Crystal & Symmetry & System & Method & Remark & Result \\
\hline
bixbyite In$_2$O$_3$ & Ia$\bar{3}$, cubic & Fe$_{In}$ center, charge 0, spin 5/2, on the In site with 6 O at a mean 2.19 Å, about C2 symmetry, nucleus: In with 6 O at 2.12 to 2.24 Å, 3.35 Å from the atom with the most spin, mean of 2 alike & DD-PBE0 on HSE06 geometries & the sign means little, as η is near 1 & C$_Q$(¹¹⁵In) -104 MHz \\
InGaZnO4 & P2/m & Sb on Ga's site, Ga and Zn ordered in rows, charge +1, spin 1/2, about Cs symmetry, nucleus: In with 6 O at 2.15 to 2.27 Å, 3.78 Å from the atom with the most spin & PBEsol on HSE06 geometries & this charge is never the stable one & C$_Q$(¹¹⁵In) 204 MHz; atomic spin population (Voronoi partitioning) 0.005 electrons \\